When Ba3Ge6O12N2 [P-3] is calculated with DFT-r2SCAN, the E_f is -2.0 eV per atom.